When Ba$_{3}$Ge$_{2}$Sn$_{4}$ (P$\bar{3}$m1) is calculated with DFT-r2SCAN, the average volume per atom is 33.3 Å³/atom.

When Cu$_{3}$O$_{5}$Ru (P$\bar{1}$) is calculated with DFT-r2SCAN, the average volume per atom is 11.6 Å³/atom.

We ran DFT-r2SCAN on GaBS3 (R-3c) and found that its average volume per atom is 17.1 Å³/atom.

When CoPdSi (P$\bar{6}$2m) is calculated with DFT-r2SCAN, the average volume per atom is 12.7 Å³/atom.